DFT results

Compound  Symmetry  System  Method  Remark  Result
AgSr  Pm-3m  -  r²SCAN  -  near-Fermi-level density of states (DOS, window half-width ≈ 0.2 eV) 0.776 states/eV per atom; average band velocity magnitude at EF 6.336 10⁵ m/s; intraband plasma frequency ωp (isotropic average) 5.814 eV; mean ρ0 × λ over crystal directions 10.91 10⁻¹⁶ Ω m²
NiNb2Si2  Immm  -  PBEsol  -  near-Fermi-level density of states (DOS, window half-width ≈ 0.2 eV) 0.295 states/eV per atom; Voigt–Reuss–Hill shear modulus 134.1 GPa; modulus of elasticity (Hill average) 333.1 GPa; Poisson's ratio from the Hill-averaged bulk and shear moduli 0.242; longitudinal wave speed cL in a polycrystal 7.428 km/s; transverse elastic wave velocity in the polycrystal 4.331 km/s
GaInAsSb  R3m  -  HSE06  -  near-Fermi-level density of states (DOS, window half-width ≈ 0.2 eV) 0.030 states/eV per atom
NbWCSi  Pmm2  constrained to the WMoCSi lattice  r2SCAN+SOC  -  near-Fermi-level density of states (DOS, window half-width ≈ 0.2 eV) 0.540 states/eV per atom; average band velocity magnitude at EF 3.620 10⁵ m/s
Ga5PBi2Sb2  R3m  -  MS-B86bl  -  near-Fermi-level density of states (DOS, window half-width ≈ 0.2 eV) 0.075 states/eV per atom
Ni3Nb2Mg  P4/mmm  -1.6% equibiaxial strain in (001)  r2SCAN+rVV10  -  near-Fermi-level density of states (DOS, window half-width ≈ 0.2 eV) 0.628 states/eV per atom
Co2C  Pnnm  -  HISS  -  near-Fermi-level density of states (DOS, window half-width ≈ 0.2 eV) 0.434 states/eV per atom
In3CuLa4  Pmm2  under uniaxial strain of -1% in the [010] direction  HSE06  -  near-Fermi-level density of states (DOS, window half-width ≈ 0.2 eV) 0.716 states/eV per atom; ΔE vs. the undeformed cell 0.386 meV atom⁻¹; σ_uniaxial (tensile > 0) -0.412 GPa
NiRu2Mo  P-6m2  -  vdW-DF-cx  -  near-Fermi-level density of states (DOS, window half-width ≈ 0.2 eV) 1.337 states/eV per atom; average band velocity magnitude at EF 3.057 10⁵ m/s
Mo7Ta  P4/mmm  -  HSE06  doubtful  near-Fermi-level density of states (DOS, window half-width ≈ 0.2 eV) 0.449 states/eV per atom
ZrMo5  Cmmm  -  r2SCAN+SOC  -  near-Fermi-level density of states (DOS, window half-width ≈ 0.2 eV) 0.460 states/eV per atom
NiSe2  P-3m1  -1.2% biaxial strain in the (0001) plane  r2SCAN+rVV10  -  near-Fermi-level density of states (DOS, window half-width ≈ 0.2 eV) 0.432 states/eV per atom; average band velocity magnitude at EF 4.926 10⁵ m/s; ΔE vs. the undeformed cell 3.209 meV atom⁻¹; mean in-plane normal stress in the tension-positive convention -2.401 GPa
GaPdMg  I4mm  -  r²SCAN  -  near-Fermi-level density of states (DOS, window half-width ≈ 0.2 eV) 0.270 states/eV per atom; average band velocity magnitude at EF 8.968 10⁵ m/s; intraband plasma frequency ωp (isotropic average) 6.248 eV; ωp (basal plane) 6.648 eV; unscreened plasma frequency along c 5.357 eV; mean ρ0 × λ over crystal directions 12.01 10⁻¹⁶ Ω m²
PtRh2YB  P4/mmm  -  optB88-vdW  -  near-Fermi-level density of states (DOS, window half-width ≈ 0.2 eV) 0.062 states/eV per atom
Hf2V3Ag  R-3m  -  vdW-DF-C09  -  near-Fermi-level density of states (DOS, window half-width ≈ 0.2 eV) 1.110 states/eV per atom
Ag4V3  P6/mmm  constrained to the V3Pd4 lattice  PBEsol  -  near-Fermi-level density of states (DOS, window half-width ≈ 0.2 eV) 0.821 states/eV per atom
Ni2RhCa2  Immm  -  r2SCAN+rVV10  -  near-Fermi-level density of states (DOS, window half-width ≈ 0.2 eV) 0.553 states/eV per atom
PtTiTe4  P-3m1  -  rSCAN  -  near-Fermi-level density of states (DOS, window half-width ≈ 0.2 eV) 0.414 states/eV per atom
GaZrHf  P63/mmc  -  HSE06  -  near-Fermi-level density of states (DOS, window half-width ≈ 0.2 eV) 0.741 states/eV per atom; Voigt–Reuss–Hill shear modulus 58.96 GPa; modulus of elasticity (Hill average) 151.4 GPa; C11 195.2 GPa; C12 108.7 GPa; C13 61.67 GPa
SnScN  P-6m2  -  TPSS  -  near-Fermi-level density of states (DOS, window half-width ≈ 0.2 eV) 0.279 states/eV per atom
CuBeSb  R-3m  -  r²SCAN  -  near-Fermi-level density of states (DOS, window half-width ≈ 0.2 eV) 0.334 states/eV per atom
AlCu2  I4/mmm  -  HSE06  -  near-Fermi-level density of states (DOS, window half-width ≈ 0.2 eV) 0.181 states/eV per atom; average band velocity magnitude at EF 13.32 10⁵ m/s
TiAgInSn  Pmmm  -  PBEsol  -  near-Fermi-level density of states (DOS, window half-width ≈ 0.2 eV) 0.511 states/eV per atom; average band velocity magnitude at EF 4.391 10⁵ m/s; Voigt–Reuss–Hill shear modulus 36.09 GPa; modulus of elasticity (Hill average) 96.46 GPa; intraband plasma frequency ωp (isotropic average) 4.506 eV; mean ρ0 × λ over crystal directions 14.61 10⁻¹⁶ Ω m²
Ga2Zn2Pt2Al  R-3m  -  HSE12s  -  near-Fermi-level density of states (DOS, window half-width ≈ 0.2 eV) 0.251 states/eV per atom